* rhombohedral ScGeSbTe4 [R3m, No. 160]: optB88-vdW calculated band gap 0.00 eV
* Ag2CdPb [Pmm2]: DFT-PBE calculated band gap 0.00 eV
* Cd2BeS2Se [P3m1]: DFT-PBE density 4.505 g/cm³, mean distance to the nearest neighbour 2.387 Å, lattice constant a 3.985 Å, lattice constant c 10.10 Å, mean distance from the Be site to its 4 nearest neighbours 2.327 Å
* monoclinic GeSi2O6 [C2, No. 5]: PBE0@PBE calculated band gap 7.47 eV
* monoclinic ordered Ge0.3125Si0.6875 [Pm, No. 6]: DFT (LDA) (remark: doubtful: the gap is so narrow that the bands may be crossed or inverted) calculated smallest direct gap 0.265 eV
* orthorhombic CdF2 [Pnnm, No. 58]: rev-vdW-DF2 calculated band gap 2.70 eV [expt.: CdF2 (Fm-3m): band gap 8.0 eV (approximate)]
* tetragonal MnFeNi6 [P4/mmm, No. 123], +3% uniaxial strain along [001]: DFT-PBE density of states within about 0.2 eV of the Fermi level 0.733 states/eV per atom, spin polarisation near the Fermi level -31.49 %, largest spin moment on one atom 3.113 μB
* SnGe2SiO8 [Cmm2]: HSEsol calculated smallest direct gap 3.994 eV